Simulation summary

Within r²SCAN+rVV10, tetragonal LaCrC (lanthanum chromium carbide) [P4/nmm] is found to have a density of states at the Fermi energy of 0.68 per eV per atom.
Within r²SCAN, tetragonal Mg-Ni-Cu compound Mg4NiCu [P4/mcc] is found to have a density of states at the Fermi energy of 0.41 per eV per atom.
orthorhombic Mg2MnRhAs2 (magnesium manganese rhodium arsenide) [Ibam] was studied in r²SCAN, where its density of states at the Fermi energy equals 0.51 per eV per atom.
Within r²SCAN, tetragonal La-Ag-Au-Ga compound La2Ag3AuGa4 [P-4m2] is found to have a density of states at the Fermi energy of 0.59 per eV per atom.
Within r²SCAN, Ce2Ni3Os [R-3m] is found to have a density of states at the Fermi energy of 1.09 per eV per atom.
Within r²SCAN, Zr2TaIr3 [Immm] is found to have a density of states at the Fermi energy of 0.32 per eV per atom.
Within r²SCAN, cubic Mn-Fe compound Mn17Fe12 [I-43m] is found to have a density of states at the Fermi energy of 0.57 per eV per atom.
Within r²SCAN, Ba2ZnGa3 [Fmmm] is found to have a density of states at the Fermi energy of 0.63 per eV per atom.
Sc2IrGa [Fm-3m] was studied in r²SCAN, where its density of states at the Fermi energy equals 0.44 per eV per atom.
Within r²SCAN, Mg3Ga4Al2 [C2/m] is found to have a density of states at the Fermi energy of 0.27 per eV per atom.
Within r²SCAN, tetragonal Sc-Zn-Ga compound ScZn2Ga [P4/mmm] is found to have a density of states at the Fermi energy of 0.52 per eV per atom.
Within r²SCAN, monoclinic Ni-Zn-Ga compound Ni4Zn5Ga [C2/m] is found to have a density of states at the Fermi energy of 0.41 per eV per atom.
orthorhombic Y-Ni-Sn compound Y4NiSn8 [Pmm2] was studied in r²SCAN, where its density of states at the Fermi energy equals 0.33 per eV per atom.
tetragonal YCoPdSi2 (yttrium cobalt palladium silicide) [I-4m2] was studied in r²SCAN, where its density of states at the Fermi energy equals 0.42 per eV per atom.
trigonal Ca3Rh2Pd2As4 (calcium rhodium palladium arsenide) [P-3m1] was studied in r²SCAN, where its density of states at the Fermi energy equals 0.51 per eV per atom.
tetragonal Mg-V-Ir compound MgVIr2 [P4/mmm] was studied in r²SCAN, where its density of states at the Fermi energy equals 0.58 per eV per atom.